Simulation summary

Task: estimate the DD-PBE0 on HSE06 geometries result for the B_C-Cl_C complex in 4H-silicon carbide [P6_3mc, no. 186] (4H polytype, charge -1, spin 1/2, on the hexagonal site of C and the quasi-cubic site of C, about C1 symmetry, nucleus: Si with 3 C at 1.83 to 1.84 Å, 1 Cl at 2.45 Å and 3 Si at 2.64 to 2.65 Å, with the most spin) (remark: the isotropic part lacks core polarization).
Answer: isotropic ²⁹Si hyperfine coupling a -130 MHz and axial ²⁹Si hyperfine coupling b (A∥ = a + 2b) -43.2 MHz

Q: What does DD-PBE0 on HSE06 geometries give for the Au_Si-Cr_i complex in silicon (Si) (charge +1, spin 1, about C3v symmetry, nucleus: Si with 4 Si at 2.35 to 2.36 Å, 8.21 Å from the atom with the most spin, mean of 3 alike) (remark: may be spin-contaminated; the isotropic part lacks core polarization)?
A: The isotropic ²⁹Si hyperfine coupling a is 5.49 MHz and the axial ²⁹Si hyperfine coupling b (A∥ = a + 2b) is 1.97 MHz.